Calculated properties

α-MoSi2 (I4/mmm), Au on Mo's site / r²SCAN (remark: not checked against measurements) / relaxation volume: 6.4 Å³ / slope of the formation energy with tensile biaxial strain in the (001) plane: -202 meV/% / slope of the formation energy with tensile strain under uniaxial stress along [100]: -77 meV/%
gallium arsenide (GaAs), Ga-site Ti, lowest-energy configuration for each charge state / HSE06 / relaxation volume (charge 0): 6.1 Å³ / slope of the formation energy with tensile biaxial strain in the (001) plane (charge 0, minimum over orientations): -41 meV/% / slope of the formation energy with tensile biaxial strain in the (001) plane (charge 0, maximum over orientations): -12 meV/% / slope of the formation energy with tensile strain under uniaxial stress along [110] (charge 0, minimum over orientations): -20 meV/% / slope of the formation energy with tensile strain under uniaxial stress along [110] (charge 0, maximum over orientations): -6 meV/%
germanium (Ge), Ge self-interstitial, lowest-energy configuration for each charge state / r²SCAN / relaxation volume (charge 0): 24.5 Å³ / slope of the formation energy with tensile biaxial strain in the (001) plane (charge 0, minimum over orientations): -170 meV/% / slope of the formation energy with tensile biaxial strain in the (001) plane (charge 0, maximum over orientations): -129 meV/% / slope of the formation energy with tensile strain under uniaxial stress along [110] (charge 0, minimum over orientations): -125 meV/% / slope of the formation energy with tensile strain under uniaxial stress along [110] (charge 0, maximum over orientations): -42 meV/%
monoclinic hafnium oxide, Ir interstitial, lowest-energy configuration for each charge state / DD-r²SCAN (remark: not checked against measurements) / relaxation volume (charge +1, Fermi level at the valence band top): 12.1 Å³ / relaxation volume (charge +1, Fermi level at the conduction band bottom): 13.3 Å³ / slope of the formation energy with tensile biaxial strain in the (001) plane (charge +1, Fermi level at the valence band top): -257 meV/% / slope of the formation energy with tensile strain under uniaxial stress along [100] (charge +1, Fermi level at the valence band top): -163 meV/%
purple plague (AuAl₂) (Fm3̄m), F interstitial, alternative low-energy site, F coordinated by 2 Al, 1.50 Å from the nearest ideal Al position / r²SCAN (remark: rough, from a coarse k-mesh) / relaxation volume: 14.2 Å³
CuAu-I ordered In₀.₅Ga₀.₅As (P4̄m2), In-site Si next to a vacancy on the Ga sublattice, atomically ordered alloy, global-minimum geometry for each charge state q / HSEsol (remark: not checked against measurements) / relaxation volume (charge -1, Fermi level at the valence band top): -30.6 Å³ / relaxation volume (charge -1, Fermi level at the conduction band bottom): -45.9 Å³ / slope of the formation energy with tensile biaxial strain in the (001) plane (charge -1, Fermi level at the valence band top): 125 meV/% / slope of the formation energy with tensile strain under uniaxial stress along [100] of the tetragonal cell (charge -1, Fermi level at the valence band top, minimum over orientations): 51 meV/% / slope of the formation energy with tensile strain under uniaxial stress along [100] of the tetragonal cell (charge -1, Fermi level at the valence band top, maximum over orientations): 71 meV/%
AlMo₃ (Pm3̄n), Mo self-interstitial, non-split, open-site interstitial, lowest E_f of those found / r²SCAN / relaxation volume (128-site supercell): 25.9 Å³
monoclinic ZrO2 (P21/c), Mg on Zr's site, in its lowest form at each charge / r²SCAN (remark: not checked against measurements) / relaxation volume (charge -2, Fermi level at the valence band top): 2.2 Å³ / relaxation volume (charge -2, Fermi level at the conduction band bottom): 1.9 Å³ / slope of the formation energy with tensile biaxial strain in the (001) plane (charge -2, Fermi level at the valence band top): -47 meV/% / slope of the formation energy with tensile strain under uniaxial stress along [100] (charge -2, Fermi level at the valence band top): -82 meV/%
magnesium oxide (MgO), O-site C next to a vacancy on the O sublattice, in the energetically most favorable arrangement on its migration route / HSE06 (remark: not checked against measurements) / relaxation volume (charge 0): 9.8 Å³
Al3Hf (I4/mmm), Cl on Al's site, the 2b Al site, D022 structure / r²SCAN / relaxation volume (256-site supercell): 1.5 Å³ / distance from the defect atom to the nearest Hf atom: 2.62 Å / Bader charge of the Cl defect atom: -0.98 e
tungsten disilicide (WSi₂) (I4/mmm), Si-site Cu / r²SCAN / relaxation volume (225-site supercell): 0.8 Å³ / distance from the defect atom to the nearest Si atom: 2.50 Å / Bader charge of the Cu defect atom: -0.17 e
hcp cobalt, Y at a substitutional site / RPBE (remark: this method missed its lab check) / relaxation volume: 14.6 Å³ / slope of the formation energy with tensile biaxial strain in the (001) plane: -227 meV/% / slope of the formation energy with tensile strain under uniaxial stress along [100]: -64 meV/%
titanium aluminide (TiAl) (P4/mmm), bound P–vacancy pair, with the vacancy on the Ti site,, P with 7 Ti and 5 Al neighbors, one Al leaving its site to form the antisite Al_Ti / r²SCAN (remark: run without spin, though r2SCAN would give the crystal moments; rough, from a coarse k-mesh) / relaxation volume: -6.3 Å³
α-Ti (P63/mmc), Ge on Ti's site next to a vacancy of Ti, in the lowest form on its migration path / RPBE (remark: a rival form or path lies close; the same calculation in PBEsol missed its lab check) / relaxation volume: -11.4 Å³
indium phosphide (InP), In-site Ga next to a vacancy on the In sublattice, in the energetically most favorable arrangement on its migration route / PBEsol (remark: the same calculation in r2SCAN missed its lab check) / relaxation volume (charge -3, Fermi level at the valence band top): -37.4 Å³ / relaxation volume (charge -3, Fermi level at the conduction band bottom): -75.9 Å³
silicon (Si), Pt at a substitutional site, lowest-energy configuration for each charge state / DD-r²SCAN (remark: the spin is unsure) / relaxation volume (charge -1, Fermi level at the valence band top): -1.8 Å³ / relaxation volume (charge -1, Fermi level at the conduction band bottom): 0.9 Å³ / slope of the formation energy with tensile biaxial strain in the (001) plane (charge -1, Fermi level at the valence band top, minimum over orientations): -108 meV/% / slope of the formation energy with tensile biaxial strain in the (001) plane (charge -1, Fermi level at the valence band top, maximum over orientations): 75 meV/% / slope of the formation energy with tensile strain under uniaxial stress along [110] (charge -1, Fermi level at the valence band top, minimum over orientations): -97 meV/% / slope of the formation energy with tensile strain under uniaxial stress along [110] (charge -1, Fermi level at the valence band top, maximum over orientations): 35 meV/%
B2 nickel monoaluminide, Al-site Be / r²SCAN (remark: not checked against measurements) / relaxation volume: -5.2 Å³ / slope of the formation energy with tensile biaxial strain in the (001) plane: 41 meV/% / slope of the formation energy with tensile strain under uniaxial stress along [100]: 13 meV/%
aluminum nitride (AlN), N-site O next to Al-site Y, lowest-energy configuration for each charge state / r²SCAN (remark: not checked against measurements) / relaxation volume (charge +1, Fermi level at the valence band top): 11.1 Å³ / relaxation volume (charge +1, Fermi level at the conduction band bottom): 17.8 Å³ / slope of the formation energy with tensile biaxial strain in the (001) plane (charge +1, Fermi level at the valence band top): -181 meV/% / slope of the formation energy with tensile strain under uniaxial stress along [100] (charge +1, Fermi level at the valence band top, minimum over orientations): -79 meV/% / slope of the formation energy with tensile strain under uniaxial stress along [100] (charge +1, Fermi level at the valence band top, maximum over orientations): -35 meV/%
Al6Re (Cmcm), Al vacancy, site of multiplicity 8 and symmetry m.. / r²SCAN / relaxation volume (112-site supercell): -3.5 Å³
Pt2Al3 (P-3m1), interstitial Al, in an open site, not as a dumbbell, lowest such form found / r²SCAN / relaxation volume (135-site supercell): 5.6 Å³ / Bader charge of the interstitial Al atom: 1.79 e
gallium phosphide (GaP), P-on-Ga antisite, lowest-energy configuration for each charge state / DD-r²SCAN (remark: not checked against measurements) / relaxation volume (charge +1, Fermi level at the valence band top): 0.5 Å³ / relaxation volume (charge +1, Fermi level at the conduction band bottom): -2.3 Å³ / slope of the formation energy with tensile biaxial strain in the (001) plane (charge +1, Fermi level at the valence band top): -4 meV/% / slope of the formation energy with tensile strain under uniaxial stress along [110] (charge +1, Fermi level at the valence band top, minimum over orientations): -34 meV/% / slope of the formation energy with tensile strain under uniaxial stress along [110] (charge +1, Fermi level at the valence band top, maximum over orientations): 31 meV/%
zinc-blende Si₀.₅Ge₀.₅, Si-site P, atomically ordered alloy, global-minimum geometry for each charge state q / HSE06 (remark: the same atoms are lower as another defect; not checked against measurements) / relaxation volume (charge +1, Fermi level at the valence band top): -0.9 Å³ / relaxation volume (charge +1, Fermi level at the conduction band bottom): -3.7 Å³ / slope of the formation energy with tensile biaxial strain in the (001) plane (charge +1, Fermi level at the valence band top): 6 meV/% / slope of the formation energy with tensile strain under uniaxial stress along [110] (charge +1, Fermi level at the valence band top): 3 meV/%
4H-silicon carbide, carbon divacancy, lowest-energy configuration for each charge state / r²SCAN (remark: not checked against measurements) / relaxation volume (charge +2, Fermi level at the valence band top): -1.4 Å³ / relaxation volume (charge +2, Fermi level at the conduction band bottom): -0.7 Å³ / slope of the formation energy with tensile biaxial strain in the (001) plane (charge +2, Fermi level at the valence band top): 212 meV/% / slope of the formation energy with tensile strain under uniaxial stress along [100] (charge +2, Fermi level at the valence band top, minimum over orientations): 29 meV/% / slope of the formation energy with tensile strain under uniaxial stress along [100] (charge +2, Fermi level at the valence band top, maximum over orientations): 113 meV/%
bixbyite In2O3 (Ia-3), interstitial Li, in the lowest form on its migration path / r²SCAN (remark: not checked against measurements) / relaxation volume (charge +1, Fermi level at the valence band top): 5.9 Å³ / relaxation volume (charge +1, Fermi level at the conduction band bottom): 11.3 Å³